Calculations on W_Ti in L12 titanium trialuminide (Pm-3m) (6.25% W doping) with HSE yield a D(E) averaged from about 0.4 eV below to about 0.4 eV above E_F of 0.438 states/eV per atom.
With r2SCAN+D3(BJ), we obtain for a sheet of Sn2PtS6 (R-3) (2 layers) a theoretical bandgap energy of 2.09 eV.
With optB88-vdW, we obtain for AlW3Mo2 (Cm) a D(E) averaged from about 0.4 eV below to about 0.4 eV above E_F of 0.574 states/eV per atom.
Calculations on the GaIr2CaSi (100) surface (P4/nmm) (4.1 Å thin film) with r2SCAN+SOC yield an E_vac − E_F of 3.87 eV.
With GGA-PBEsol, we obtain for V_Nb× in Cr3Si-type Nb3Sb (32-atom simulation cell, Nb-rich chemical potentials) an E_f of 2.66 eV.
Calculations on zinc monoselenide (ZnSe) (Cm) with LDA yield a theoretical widest band gap in the vicinity of the Fermi level of 1.083 eV and a theoretical gap between the highest occupied and lowest unoccupied levels of 1.083 eV. When ZnSe (phase not stated) is measured, the band gap is 2.7 eV (300 K, direct; zincblende and wurtzite not distinguished).
With GGA-PBEsol, we obtain for NiTa5ZrGe2 (Amm2) an E_form of -0.33 eV per atom.
With GGA-PBEsol, we obtain for Al_Si (4-fold site) in PdRuSi4 (R-3m) (25% Al doping) a D(E) averaged from about 0.4 eV below to about 0.4 eV above E_F of 0.487 states/eV per atom.
Calculations on the SrSbO2Cl (100) surface (Cmcm) (8.5 Å thin film) with r²SCAN yield an IP of 6.05 eV.
With GGA-PBEsol, we obtain for the Cu2PuSi2 (100) surface (I4/mmm) (3.9 Å thin film) (remark: not the ground state) an E_surf of 1.79 J/m2.
With r2SCAN+rVV10, we obtain for a neutral N vacancy in V4CP2N (P-3m1) (32-atom cell, from the pure elements) an E_f of 1.77 eV.
With optB86b-vdW, we obtain for the GaPdNb (110) surface (I4mm) (12.3 Å thin film) a D(E) averaged from about 0.2 eV below to about 0.2 eV above E_F of 0.585 states/eV per atom.
With r²SCAN, we obtain for a (10-10) film of SnCo3Ta2 (thickness: approx. 13 Å, indexing: ordered cell, substitution: Fe for outermost Co) (remark: doubtful) an E_vac − E_F of 4.25 eV.
Calculations on Sn6In2CuAu3 (P-3m1) with GGA-PBEsol yield a lowest zone-center optical phonon frequency (negative if imaginary) of 26.14 cm^-1.
Calculations on the (001) surface of GeSiO4 (P21/c) (9.4 Å film) with AM05 (remark: doubtful: it includes the strain energy of another functional's geometry) yield an E_surf of 1.82 J/m2.
Calculations on tetragonal scheelite bismuth orthovanadate (I4_1/a) with r²SCAN yield an E_form of -2.12 eV per atom.